{"compound": "Al2SnO5", "space_group": "Pnna", "method": "r²SCAN+rVV10", "ΔE_f [eV per atom]": -2.7}
{"compound": "orthorhombic CaB2H8", "space_group": "Pmna, No. 53", "method": "r2SCAN", "ΔE_f [eV per atom]": -0.2}
{"compound": "monoclinic Ag2HfGeO5", "space_group": "P2_1/c, No. 14", "method": "r²SCAN+rVV10", "ΔE_f [eV per atom]": -1.9}
{"compound": "monoclinic Sc2CrMoN5", "space_group": "P2/m, No. 10", "method": "r2SCAN", "ΔE_f [eV per atom]": -1.2}
{"compound": "CuZnCoFeS4", "space_group": "I-4", "method": "r²SCAN+rVV10", "ΔE_f [eV per atom]": -0.6}
{"compound": "Ba2Co3O6(O2)", "space_group": "I-42m", "method": "HSE06", "ΔE_f [eV per atom]": -1.7}
{"compound": "tetragonal SrAg2F4", "space_group": "P4/mmm, No. 123", "method": "r²SCAN+rVV10", "ΔE_f [eV per atom]": -2.5}
{"compound": "triclinic PrZn3MnN4", "space_group": "P1, No. 1", "method": "r2SCAN", "ΔE_f [eV per atom]": -0.5}